Computed values

We ran r2SCAN+rVV10 on the band of the symmetric N-C stretch of CH3 bonded to N (one mode per cell) at the reacting site before the step SiMe3* → SiMe2* + Me* (earlier: SiMe3(NMe2) dissociates at its bond to NMe2) on adsorbate-free Ru(0001) (1.0 nm² cell) (remark: such values missed their lab check in r2SCAN+rVV10) and found that its harmonic wavenumber is 926 cm-1 and its harmonic wavenumber with D in place of H is 808 cm-1.

When gaseous Mo(NtBu)2(NMe2)2 (name: bis(tert-butylimido)bis(dimethylamido)molybdenum) is calculated with G0W0@ωB97X-D3(BJ)//ωB97X-D3(BJ) (remark: not checked against measurements), the binding energy of occupied level 7 (counted from the highest, with levels of like energy grouped) is 11.7 eV, the binding energy of occupied level 8 (counted from the highest, with levels of like energy grouped) is 12.1 eV, the binding energy of occupied level 9 (counted from the highest, with levels of like energy grouped) is 12.4 eV, the binding energy of occupied level 10 (counted from the highest, with levels of like energy grouped) is 12.7 eV, the binding energy of occupied level 11 (counted from the highest, with levels of like energy grouped) is 12.8 eV and the binding energy of occupied level 12 (counted from the highest, with levels of like energy grouped) is 12.9 eV.

When an ordered monolayer of the sulfonic acid C6H6O3S (R-SO3H → RSO3* + ½ H2, R = phenyl) on unfunctionalized RuAl(110) (3.99 molecules per nm², 2 per cell) is calculated with BEEF-vdW on rev-vdW-DF2 geometries (remark: this kind of calculation missed its lab check; r2SCAN+rVV10's magnetism here may be an artefact; such changes were mostly too negative), the change in work function on coating is -2.32 eV.

We ran r2SCAN with HSE06 band edges on Mn on B's site in cubic BAs in F-43m (with the pure elements as reservoirs) (remark: not checked against measurements) and found that its formation energy with Fermi level in mid gap is 2.37 eV and its most stable charge with Fermi level in mid gap is 0.00 e.

We ran PW6B95-D3(BJ)//ωB97X-D3(BJ) on the gas-phase protolysis SiH(N(CH3)2)3 + CH3SH → Si(N(CH3)2)3(SCH3) + H2 and found that its reaction enthalpy at 298 K is -60.5 kJ/mol.

We ran r²SCAN on a Zn atom (bonded to 4 O at 1.89 to 2.24 Å) in amorphous In-Ga-Zn-O (In:Ga:Zn = 1:2:1) (defect-free, quenched sample 8) (remark: such values missed their lab check; a learned potential made the glass) and found that its quadrupole coupling C_Q of ⁶⁷Zn is 30.4 MHz and its field-gradient asymmetry η is 0.18.

We ran r2SCAN+rVV10 on one H2O molecule in glassy MgSiO3 (at one cell's lowest site, centred 1.61 Å from the nearest atom of the undisturbed glass, closest contact H to O 1.29 Å, at rest) (remark: a learned potential made the glass; bonds of the glass change; for the intact gas, which may also react with the glass) and found that its harmonic wavenumber of the guest with the glass held still (7th highest mode) is 490 cm-1, its harmonic wavenumber of the guest with the glass held still (8th highest mode) is 270 cm-1 and its harmonic wavenumber of the guest with the glass held still (9th highest mode) is 240 cm-1.

We ran rev-vdW-DF2 on r2SCAN+rVV10 geometries on the reaction Al-O + H2 → Al-H + H-O of one molecule with one Al-O bond in glassy Al2SiO5 (at one 1.7 Å bond picked for a low transition state and for a low product, with the attacked Al bonded to 4 O, and the leaving O to 2 Al at an angle of 126° to the bond) (remark: barely checked against measurements; a learned potential made the glass; other bonds change too; probably about 0.2 eV too low, to judge by coupled cluster on molecules; the search is unsure in glasses with a metal; the attacked bond doesn't fully break) and found that its transition-state energy (relative to the free gas and the empty glass) is 0.78 eV and its activation barrier (from the molecule's lowest state beside the bond) is 0.75 eV.

We ran transition-state theory on RPBE with rev-vdW-DF2's prefactor on a single B atom adsorbed on clean TiN(111) with Ti as the outermost layer (remark: the same calculation in r2SCAN+rVV10 missed its lab check on barriers; the program warned about an electronic state; the slab's magnetism may be an artefact) and found that its rate per path of hopping in the easiest direction (25 °C) is 1.4 s⁻¹, its rate per path of hopping in the easiest direction (100 °C) is 550 s⁻¹, its rate per path of hopping in the easiest direction (250 °C) is 510000 s⁻¹ and its rate per path of hopping in the easiest direction (400 °C) is 2.3e+07 s⁻¹.

We ran r2SCAN+rVV10//rev-vdW-DF2 on the dissociation step *(CH3)3CNH → *CH3C(CH3)NH + *CH3 on the (100) facet of HfN terminated by both Hf and N (remark: the same calculation in rev-vdW-DF2 missed its lab check) and found that its activation barrier from the adsorbed reactant is 1.42 eV.

We ran rev-vdW-DF2//r2SCAN+rVV10 on the etch step (*Si)GeCl3 + HF(g) + H2O(g) → *SiH + GeCl3F(g) + H2O(g) (HF breaking the last Ge-Si back bond, with H2O as the proton's relay) on Si(111):H (1 H per top Si) (1.15 nm² cell) (remark: r2SCAN+rVV10 missed its lab check on barriers) and found that its activation barrier (from the adsorbed state) is 2.56 eV, its transition-state energy (relative to the separated reactants) is 1.76 eV and its reverse barrier (from the adsorbed products) is 1.80 eV.

When the (Ga_Zr–Nb_Zr) defect complex in monoclinic ZrO2 (charge -1, spin 1/2, about C1 symmetry, nucleus: O with 1 Nb at 1.99 Å, 1 Zr at 2.03 Å and 1 Ga at 2.09 Å, 1.99 Å from the atom with the most spin) is calculated with HSE06, the principal ¹⁷O hyperfine value (smallest in size) is -1.89 MHz, the principal ¹⁷O hyperfine value (middle in size) is 5.93 MHz, the principal ¹⁷O hyperfine value (largest in size) is 6.79 MHz and the core-polarization part of the isotropic ¹⁷O hyperfine coupling is -0.03 MHz.

We ran RPBE on r2SCAN geometries on P substituting for Ti in amorphous Ti42Si8N50 (mean over sites) (remark: not checked against measurements; a learned potential made the glass) and found that its substitution energy (against bulk P and bulk Ti) is 3.15 eV.

When a T-phase (P42/nmc) Hf0.5Zr0.5O2 (001) film with 6 layers of metal ions and vacuum on both sides (indexed on a 3.6 × 3.6 × 5.2 Å cell, Hf and Zr in alternate planes, at +1.5% biaxial strain, bare) is calculated with r2SCAN+rVV10 (remark: the same calculation in HSE06 missed its lab check; it may have no barrier to the lower form; only metastable; the k-mesh can miss a band edge), the ionisation energy (from the bulk band edge, mean of both faces) is 7.92 eV.

When antisite disorder in Co2Si in Pnma (long-range order parameter 0.91, where 1 is ordered and 0 random, begun with parallel moments) is calculated with LDA on PBEsol geometries (remark: any ferromagnetism of this host is weak, and may not be real), the mean size of an atom's magnetic moment is 0.21 μB and the largest size of an atom's magnetic moment is 1.63 μB.

When the (O_P–Zn_Ga) defect complex in zinc blende GaP in F-43m, #216 (charge -1, spin 1/2, about Cs symmetry, nucleus: Zn with 1 O at 2.12 Å and 3 P at 2.38 to 2.40 Å, part of the defect, 3.61 Å from the atom with the most spin) is calculated with r2SCAN on HSE06 geometries (remark: this charge is never the stable one; rough, as it's sensitive to the k-mesh; the isotropic part lacks core polarization), the isotropic ⁶⁷Zn hyperfine coupling a is 2.50 MHz and the axial ⁶⁷Zn hyperfine coupling b (A∥ = a + 2b) is 0.78 MHz.

We ran HSE06 on Al on Ga's site next to a vacancy of O in β-Ga2O3 in C2/m (on the Ga site with 6 O neighbours at a mean 2.00 Å and the O site with 3 Ga neighbours at a mean 1.87 Å, net spin 1 μB at charge +1 and 0 μB at charge 0, in a metastable form at charge +1) (remark: one charge is never the lowest (negative U); the pair isn't bound at some charges; the host also self-traps holes; such values missed their lab check) and found that its emission width at 0 K (hole capture at charge 0) is 0.51 eV.

We ran r2SCAN+rVV10 on a heterostructure of monolayer HfS2 on polar monolayer CuBiP2S6 (√3×√3 on 1×1 cells, rotated by 30°, the polar layer strained to fit, as the polar layer's dipole switches from away from HfS2 to toward it) (remark: not checked against measurements) and found that its change in energy is -1.49 meV/Å², its change in the electrostatic potential step (vacuum above minus below) is 0.638 V, its change in the valence band offset (HfS2's edge minus the polar layer's) is -0.330 eV, its change in the conduction band offset (HfS2's edge minus the polar layer's) is -0.377 eV and its change in the mean electrostatic potential at HfS2's atoms relative to the polar layer's is 0.361 V.

When an O atom (bonded to 1 Al at 1.76 Å and 2 Zr at 2.00 to 2.39 Å; 2.1 Å from the defect's centre; 0.4 Å into the amorphous ZrO2 from the interface) at an O vacancy (charge +1; spin moment 1 μB; 0.5 Å into the amorphous Al2O3 from the interface) in a stack of amorphous ZrO2 film on amorphous Al2O3 is calculated with PBEsol ΔSCF on HSE06 geometries (remark: atoms' shifts narrowly missed their lab check; one small model of the interface), the initial-state part of the O 1s shift (relative to the mean line inside the amorphous ZrO2 without the defect) is 0.41 eV and the final-state (screening) part of the O 1s shift (relative to the mean line inside the amorphous ZrO2 without the defect) is 0.37 eV.

When the recoil ejection of Mo from the surface of monolayer of MoS2 with S replaced by Cl at 2.9 per nm² (kick along the outward normal to the Mo atom, which has 4 Mo-S and 2 Mo-Cl bonds to the surface and lies 1.90 Å below the highest atom, 1.40 nm² cell at 0 K, one trajectory after a recoil of 12.14 eV) is calculated with r2SCAN molecular dynamics, the angle of its flight from the normal (as the MoCl2S comes clear) is 30 degrees, the kinetic energy of its lateral motion (as the MoCl2S comes clear) is 0.32 eV, the kinetic energy of its rotation and vibration (as the MoCl2S comes clear) is 1.53 eV, the kinetic energy of the slab (as the MoCl2S comes clear) is 1.31 eV and the largest displacement in the slab (as the MoCl2S comes clear) is 3.13 Å.

We ran rev-vdW-DF2 on chd* → cyclo[CH2CHCHCHCHCH]* + H* over rhodium (111) precovered with 6.0 chlorine atoms per nm² (1.01 nm² cell, chd: 1,3-cyclohexadiene) (remark: the layer rearranges into a higher form than its reference, and a lower one may exist) and found that its C-H distance in the transition state (breaking bond) is 1.45 Å, its magnitude of the transition state's imaginary frequency (rigid slab) is 425 cm-1, its net Bader charge on the adsorbate in the transition state is 0.07 e and its zero-point correction to the forward barrier is -0.15 eV.

We ran harmonic transition-state theory on RPBE//rev-vdW-DF2 on the reaction Pt(CH3)2(cod)* → Pt(CH3)2* + cod* on Pt(111) (cod: 1,5-cyclooctadiene) (remark: it probably has a faster way to split; no saddle, and the path may rise further) and found that its log10 of the backward rate constant in s⁻¹ (300 °C, per site at unit coverages) is 5.2 and its log10 of the reaction probability per collision from the gas (300 °C) is -9.2.

We ran ωB97M-V/SMD//B3LYP-D4 with no outer waters on aqueous [Ag(NO3)2(H2O)2]⁻ (roughly seesaw, singlet, ligand bound by 2 O; ligand, in any protonation state: nitrate) and found that its lowest Wiberg bond order from Ag to the ligand's O is 0.06, its highest Wiberg bond order from Ag to the ligand's O is 0.07, its lowest Wiberg bond order from Ag to water is 0.14 and its highest Wiberg bond order from Ag to water is 0.15.

We ran G0W0@ωB97X-D3(BJ)//ωB97X-D3(BJ) on gaseous NbOCl3 (name: trichlorooxoniobium) (remark: not checked against measurements) and found that its binding energy of occupied level 1 (counted from the highest, with levels of like energy grouped) is 12.3 eV, its binding energy of occupied level 2 (counted from the highest, with levels of like energy grouped) is 12.3 eV, its binding energy of occupied level 3 (counted from the highest, with levels of like energy grouped) is 12.6 eV, its binding energy of occupied level 4 (counted from the highest, with levels of like energy grouped) is 12.9 eV, its binding energy of occupied level 5 (counted from the highest, with levels of like energy grouped) is 13.9 eV and its binding energy of occupied level 6 (counted from the highest, with levels of like energy grouped) is 13.9 eV.